transition-state theory on r²SCAN+rVV10 (no better than guessing on published processes) run on bare Mo(110) vs. methylated amorphous SiO2 standing in for SiOCH, σ(Si-CH3) = 2.8 nm⁻², σ(OH) = 1.4 nm⁻², initial uptake of MoCl5 after the inhibitor acetylacetone (enol) (100 Pa; a full layer wherever it stays), under 10 Pa of precursor (remark: this method missed its lab check on sticking probabilities; first steps on ideal surfaces, not a film's selectivity; one patch of a glass that a learned potential made; the limits are for a further step that takes 1 s or no time; the slab may have a lower form; this approach missed its lab check on selectivity; uptake on Mo(110) is rough) finished: lower bound on the base-10 logarithm of the uptake rate on Mo(110) relative to SiOCH at 400 °C = -2.8, lower bound on the base-10 logarithm of the uptake rate on Mo(110) relative to SiOCH at 550 °C = -4.7, upper bound for the uptake rate on Mo(110) relative to that on SiOCH, as log10, at 400 °C = 3.7, upper bound for the uptake rate on Mo(110) relative to that on SiOCH, as log10, at 550 °C = 3.3